Calculated properties

According to ωB97M(2) with measured sublimation enthalpies, the reaction Ir(acac)(CO)2(g) + 27/4 O2(g) → Ir(s) + 7 CO2(g) + 7/2 H2O(g) (acac: acetylacetonate) (remark: the same calculation in ωB97M-V missed its lab check) has a reaction enthalpy at 298 K of -29.27 eV.
According to CCSD(T) with measured sublimation enthalpies, the reaction Ni(Me-amd)2(g) + SiH4(g) → Ni(s) + [CH3][N]1[SiH]2[N]([CH3])[C]12[CH3](g) + C2H6(g) + 2 CH2NH(g) (Me-amd: N,N'-dimethylacetamidinate) has a reaction enthalpy at 298 K of 0.72 eV.
According to ωB97M(2) with measured sublimation enthalpies, the reaction Ru(CH2CHCH2)2(cod)(g) + 3 HCHO(g) → Ru(s) + 7 C2H2(g) + 3 CO(g) + 7 H2(g) (cod: 1,5-cyclooctadiene) (remark: the same calculation in ωB97M-V missed its lab check) has a reaction enthalpy at 298 K of 15.31 eV.
According to ωB97M(2) with measured sublimation enthalpies and rev-vdW-DF2's formation energy of the solid, the reaction Ti(CH3)2Cp2(g) + 2 SiHCl3(g) + 18 H2(g) → TiSi2(s) + 12 CH4(g) + 6 HCl(g) (remark: the same calculation in ωB97M-V missed its lab check) has a reaction enthalpy at 298 K of -7.70 eV.
At the CCSD(T) with measured sublimation enthalpies and rev-vdW-DF2's formation energy of the solid level, the reaction MoI4(gas) + 4 SiH3N(CH3)2(gas) ⟶ MoSi2(solid) + 4 CH3NCH2(gas) + 2 SiI2(gas) + 8 H2(gas) shows a reaction enthalpy at 298 K of 3.84 eV.
At the ωB97M(2) with measured sublimation enthalpies level, W deposition via WCl5(g) + 5/4 Si2H6(g) → W(s) + 5/2 SiCl2(g) + 15/4 H2(g) (remark: the same calculation in ωB97M-V missed its lab check) shows a reaction enthalpy at 298 K of -0.09 eV.
According to CCSD(T) with measured sublimation enthalpies and rev-vdW-DF2's formation energy of the solid, the reaction 3/2 ScCp2Cl(g) + 11/2 SiH2I2(g) → ScSi(s) + 1/2 ScCl3(g) + 2 SiHI3(g) + 5/2 SiI2(g) + 15/2 C2H2(g) + 9/2 H2(g) has a reaction enthalpy at 298 K of 20.10 eV.